Calculated properties

With hybrid DFT (HSE06), we obtain for Chevrel-phase Mo3Te4 (-1.6% equibiaxial strain in (11-20)) a computed VBM–CBM gap of 0.00 eV. As measured, unstrained Mo3Te4 (hR15, R-3) has a band gap of 0 eV (a metal, no gap).
Calculations on Al3NbMo4 (P4/mmm) (-1.5% equibiaxial strain in (100)) with DFT-PBEsol yield a DOS within ~0.2 eV of E_F of 0.610 states/eV per atom, a strain energy of 9.749 meV/atom and a mean in-plane stress σ_∥ (positive = tensile) of -6.680 GPa.
Calculations on monoclinic indium orthoniobate (uniaxially strained by +0.5% along [010]) with GW (G0W0@HSE06) yield an onset of the high-absorption region (α ≥ 10/μm) of 5.610 eV, a reflectivity at 589 nm of 12.81 %, a n(589 nm) of 2.115, an absorption index k at 589 nm of 0.000, a n(193 nm) of 3.127 and an absorption index k at 193 nm of 1.160.
With DFT (r2SCAN), we obtain for Zr3Au5 (P4/mmm) a DOS within ~0.2 eV of E_F of 0.612 states/eV per atom.
Calculations on FeSn4 (P4/mcc) (+1% equibiaxial strain in (001)) with DFT (r2SCAN) (remark: doubtful) yield a volume of 23.0 Å³ per atom.
Calculations on nickel monosilicide (Pmmn) with HSEsol yield a DOS within ~0.2 eV of E_F of 0.188 states/eV per atom and a Fermi-surface average of v_F of 8.351 10⁵ m/s.
With PBEsol+DMFT, we obtain for MoReGaC (P-3m1) (at the lattice parameters of MoMnGaC) a long-time d-shell moment in the paramagnet (maximum over sites) of 0.106 μB, a highest instantaneous on-site magnetic moment of the d electrons of 1.743 μB and a quasiparticle mass enhancement of 1.036.
With DFT-PBEsol, we obtain for Zr3Pt2Si4 (C2/m) a volume of 16.5 Å³ per atom.
Calculations on BaSiOSe2 (P212121) (at the lattice parameters of SrSiOSe2) with DFT-PBEsol yield a Debye temperature from elastic constants of 242.8 K.
With DFT (r2SCAN), we obtain for Rb2MoOCl5 (I4mm) (-1% equibiaxial strain in (110)) (remark: doubtful) a directionally averaged hole effective mass (harmonic mean) of 2.363 m₀.
Calculations on ordered TaW0.2Mo0.8 (P4/mmm) with MACE-MPA-0 (machine-learned potential) yield a volume of 16.9 Å³ per atom.
With DFT-PBEsol, we obtain for NbW2AgAl5 (C2) (+1% biaxial (100) strain at constant perpendicular cell length) (remark: doubtful: it relaxed to a cell whose proportions differ from the given one's by over 8%) a DOS within ~0.2 eV of E_F of 0.536 states/eV per atom, a strain energy of 2.713 meV/atom and a mean in-plane stress σ_∥ (positive = tensile) of 2.829 GPa.